At the r²SCAN level, Pb2SiSe4 in P2/c (remark: or more) shows a highest hole effective mass in any crystal direction of 50 m0.
At the r2SCAN+U level, K2NiF5 in P21/c shows a V/N of 15 Å³ per atom.
At the r2SCAN+rVV10 level, AlSeBr in Pmn21 shows an E_f of -1.1 eV atom⁻¹.
According to r²SCAN, dolomite-type BaSn(BO3)2 has an ε(0) of 10. In experiments on BaSn(BO3)2 (R-3), the static permittivity is 8.5 (low-temperature cofired ceramic).
According to r2SCAN+rVV10, CaGa2As2 in P63/mmc has an E_f of -0.8 eV atom⁻¹.
According to DD-r2SCANH with spin-orbit coupling, Na5AgSb2S6 in Pm has a DD-r²SCANH Eg(min. direct) − Eg(fundamental) of 0.03 eV.
According to r²SCAN, L10 AgAu in P4/mmm has a net magnetic moment μ of 0.0 Bohr magnetons per atom.
According to r²SCAN, kappa-Ga2O3 in Pna21 has an ε(0) of 17. Experiment gives Ga2O3 (β, monoclinic, C2/m) a static permittivity of 10.
According to r²SCAN, Ta2CN in R-3m has an E_f of -0.9 eV atom⁻¹.
At the r2SCAN+rVV10 level, Ca2GeH2 in I4/mmm shows a net magnetic moment μ of 0.0 Bohr magnetons per atom.
At the linear response in PBEsol level, Nb3ReCo2 in Fmm2 shows an electron-phonon coupling constant λ of 0.75.
At the r2SCAN+rVV10 level, MoGeSi in I4mm shows a net magnetic moment μ of 0.0 Bohr magnetons per atom.
According to r2SCAN+rVV10, NaCuP in P63/mmc has a V/N of 18 Å³ per atom.
According to r2SCAN+rVV10, CsYTe2 in R-3m has a mass per unit volume of 5.07 g/cm3, a decomposition energy (negative if stable) of 14 meV/atom and an E_coh of 4.19 eV atom⁻¹.
According to r2SCAN+rVV10, Nb2B2C in R-3m has a V/N of 10 Å³ per atom.
According to a calculation of the electrons' pair interaction (RPA screening on LDA's bands), CaRu2P2 in I4/mmm has a Coulomb parameter μ of 0.15.